First-principles data

| Formula | Symmetry | Case | Method | Initial modulus of elasticity [GPa] |
|---|---|---|---|---|
| ZrB2 | P6/mmm | AlB2-type phase, stretched in the [10-10] direction under uniaxial stress conditions | r²SCAN | 541 |